Relaxed structures from a DFT study of the aqueous cleavage of the Si-N bond of Si(NH2)3-NH2 (a cluster model of silicon nitride) by HF2⁻; 2 further explicit waters

They can include metastable forms and fragments. Learned potentials proposed many of the starting structures.

The reactants' complex (2 F, 13 H, 4 N, 2 O and 1 Si atoms, charge -1, singlet), relaxed in B3LYP-D4 in a continuum of water:
22
pbc="F F F"
N 1.538 -1.168 -2.051
Si 0.19 -0.567 -1.2
N -1.163 -1.464 -1.675
N -0.293 1.085 -1.211
N 0.708 -0.759 0.525
F 2.299 1.133 1.234
F -1.203 -0.296 2.35
O -2.565 1.139 0.637
O 0.493 1.623 3.105
H 2.486 -0.951 -1.75
H 1.496 -1.269 -3.063
H -2.109 -1.182 -1.431
H -1.102 -2.45 -1.912
H -0.648 1.457 -2.092
H 0.338 1.768 -0.789
H 1.136 -1.674 0.701
H -0.085 -0.646 1.217
H 1.433 0 0.808
H -2.117 0.595 1.339
H -1.864 1.208 -0.05
H -0.173 0.926 2.881
H 1.205 1.492 2.425

The products' complex (2 F, 13 H, 4 N, 2 O and 1 Si atoms, charge -1, singlet), relaxed in B3LYP-D4 in a continuum of water:
22
pbc="F F F"
N 0.792 0.512 1.179
Si 0.341 1.343 -0.305
N -0.516 -0.373 -0.908
N -1.175 2.133 -0.545
N -2.058 -1.576 1.367
F 1.057 2.817 0.233
F 1.889 -1.304 -2.1
O 2.767 -1.41 0.371
O 1.451 1.215 -1.557
H 0.135 -0.169 1.554
H 1.107 1.114 1.938
H -1.079 -0.835 -0.163
H 0.217 -1.024 -1.228
H -1.992 1.713 -0.974
H -1.278 3.134 -0.413
H -2.475 -0.854 1.959
H -1.51 -2.177 1.988
H -1.133 -0.23 -1.712
H 2.501 -1.442 -0.587
H 2.152 -0.724 0.736
H 1.639 0.285 -1.858
H -2.833 -2.15 1.024

An intermediate (2 F, 13 H, 4 N, 2 O and 1 Si atoms, charge -1, singlet), relaxed in B3LYP-D4 in a continuum of water:
22
pbc="F F F"
N -1.069 -1.143 -0.499
Si 0.182 -0.259 -1.315
N 0.148 1.507 -1.282
N 1.521 -1.114 -2.025
N 1.19 -0.22 0.424
F -0.699 -0.303 -2.803
F -0.256 0.868 2.537
O -1.645 2.258 0.79
O -1.387 -1.399 2.954
H -1.17 -1.145 0.513
H -1.974 -1.234 -0.951
H 0.955 1.988 -0.884
H -0.073 1.945 -2.175
H 2.449 -1.117 -1.61
H 1.578 -1.181 -3.037
H 2.084 0.274 0.348
H 0.662 0.228 1.204
H -0.935 -0.516 2.801
H -1.099 2.031 -0.008
H -1.175 1.76 1.51
H 1.416 -1.169 0.733
H -0.704 -2.061 2.774

An intermediate (2 F, 13 H, 4 N, 2 O and 1 Si atoms, charge -1, singlet), relaxed in B3LYP-D4 in a continuum of water:
22
pbc="F F F"
N 1.039 0.177 -0.902
Si -0.952 0.455 -0.875
N -0.754 1.283 0.636
N -0.808 1.333 -2.37
N -1.148 -1.301 -0.876
F -2.663 0.703 -0.834
F 2.026 -1.093 1.366
O -0.319 -2.248 1.669
O 1.911 1.054 2.767
H 1.531 1.074 -0.931
H 1.351 -0.344 -1.727
H -1.577 1.468 1.202
H 0.072 1.183 1.22
H -1.647 1.513 -2.915
H 0.004 1.254 -2.975
H -2.08 -1.624 -1.132
H -0.468 -1.85 -1.401
H 1.402 -0.333 -0.067
H 0.589 -1.85 1.628
H -0.718 -1.94 0.812
H 1.952 0.199 2.242
H 1.258 0.887 3.462
